Simulation summary

* amorphous indium gallium zinc oxide with an atomic ratio of In:Ga:Zn = 5:1:6, 11 O atoms (those within 4 Å of the defect) at interstitial H (charge -1; as H on metal; nearest metals Zn at 1.7 Å, Zn at 1.8 Å, Zn at 2.9 Å, Zn at 2.9 Å and In at 3.1 Å): DFT (r2SCAN) (remark: not checked against measurements; a learned potential made the glass; usually not the lowest form at this charge; without the cell's charged background, about 0.2 eV higher per unit of positive charge) mean initial-state O 1s binding-energy shift (relative to the same atoms without the defect) -0.11 eV